1. Ca<sub>3</sub>SiO<sub>5</sub> (space group P6<sub>3</sub>mc), neutral missing oxygen atom: DFT (r2SCAN) change of the net moment by a vacancy 0.00 μB
2. Na-Sr-Au-In compound NaSrAu<sub>2</sub>In<sub>2</sub> (space group Pmn2<sub>1</sub>), neutral missing strontium atom: DFT (r2SCAN) change of the net moment by a vacancy 0.00 μB
3. Ba-Pd-In compound BaPd<sub>2</sub>In (space group Pmmn), neutral missing barium atom: DFT (r2SCAN) change of the net moment by a vacancy 0.00 μB
4. Li9V5Si2O16 (space group P-1), neutral O vacancy: r2SCAN+U change of the net moment by a vacancy 0.00 μB
5. Gd<sub>4</sub>Mo<sub>4</sub>O<sub>11</sub> (gadolinium molybdenum oxide) (space group Pbam), neutral missing molybdenum atom: r2SCAN+U change of the net moment by a vacancy 4 μB
6. Ti<sub>4</sub>N<sub>5</sub> (titanium nitride) (space group C2/m), neutral missing nitrogen atom: DFT (r2SCAN) change of the net moment by a vacancy 0.00 μB
7. CuAlTeS (space group Cc), neutral S vacancy: r2SCAN+rVV10 change of the net moment by a vacancy 0.00 μB
8. NiCrO4 (space group Cmcm), neutral O vacancy: DFT (r2SCAN) change of the net moment by a vacancy 2 μB
9. BiInTe (space group Pnma), neutral In vacancy: r2SCAN+rVV10 change of the net moment by a vacancy 0.00 μB
10. Fe-Ni-Pt compound FeNi<sub>4</sub>Pt<sub>4</sub> (space group I4/mmm), neutral missing nickel atom: DFT (r2SCAN) change of the net moment by a vacancy -0.86 μB
11. ilmenite-type ZnGeO<sub>3</sub>, neutral missing oxygen atom: hybrid DFT (HSE06) change of the net moment by a vacancy 0.00 μB
12. monoclinic SrAl<sub>2</sub>O<sub>4</sub>, neutral missing aluminum atom: r2SCAN+rVV10 change of the net moment by a vacancy 1 μB